DFT results

With HSE06, we obtain for S4 Si1 Te4 V4 (space group F-43m) a calculated direct gap E_g^dir of 0.89 eV. Measurements on GeTe (R3m) find an optical gap of 0.8 eV (crystalline, approximate absorption edge, probably Burstein-shifted above the true gap). With HSE06, we obtain for α-GeTe (space group R3m) a calculated direct gap E_g^dir of 0.96 eV and a calculated band-gap energy (incl. SOC) of 0.63 eV. With HSE06, we obtain for Ag3 As1 S4 (space group I-42m) a calculated direct gap E_g^dir of 1.63 eV, a calculated band-gap energy (incl. SOC) of 1.57 eV, a density of 4.73 g cm⁻³ and an E_compound − E_competing phases of 11 meV/atom. With HSE06, we obtain for O1 Sc2 Se2 (space group Pnma) a calculated direct gap E_g^dir of 2.11 eV. Calculations on C4H6O2S2 (space group P-1) with HSE06 yield a calculated direct gap E_g^dir of 3.78 eV. With r2SCAN+U, we obtain for Ca2 Cr1 O4 (space group Pna21) a calculated direct gap E_g^dir of 2.08 eV. Calculations on Ruddlesden-Popper Sr2TiO4 with r2SCAN yield a calculated direct gap E_g^dir of 2.59 eV. With HSE06, we obtain for N2 U1 (space group Fm-3m) a calculated direct gap E_g^dir of 1.76 eV.